First-principles data

In$_2$AlNAs$_2$ (I-4m2, no. 119), (100)-oriented surface, 4.0 Å slab | HSEsol | ionisation energy 5.19 eV
Au9Sn (C2/m), (100) surface, 14.0 Å film | r2SCAN (remark: doubtful) | N(E) within ~0.2 eV of E$_F$ 0.266 states/eV per atom
americium oxychloride (P4/nmm, no. 129), I-on-Cl substitution (ICl), 1 out of 8 | r2SCAN (remark: doubtful: it relaxed to a cell whose proportions differ from the given one's by over 8%) | N(E) within ~0.4 eV of E$_F$ 0.757 states/eV per atom | spin polarization near the Fermi level 100 % | total magnetic moment per cell 48 μB | largest local magnetic moment (spin contribution) 5.439 μB
Zr2Ti2BiSb (I4mm), (100) surface, 6.0 Å film | PBEsol | theoretical band gap E$_g$ 0.00 eV
Sc$_4$SiS$_3$ (I4/mmm, no. 139), P-on-S substitution (PS) (site 1 of 2), 1 out of 12 | LDA (remark: doubtful: it includes the strain energy of another functional's geometry) | energy of substitution 1.18 eV
TaV$_4$Mo$_5$ (P4/mmm, no. 123), (101)-oriented surface, 9.0 Å slab | HSE06 | N(E) within ~0.2 eV of E$_F$ 0.614 states/eV per atom
TaIr2 (Cmmm) | r2SCAN | theoretical band gap E$_g$ 0.00 eV
α-zinc orthovanadate, Re-on-vanadium substitution (Re$_{\mathrm{V}}$), 1 out of 4 | PBEsol | energy of substitution 5.02 eV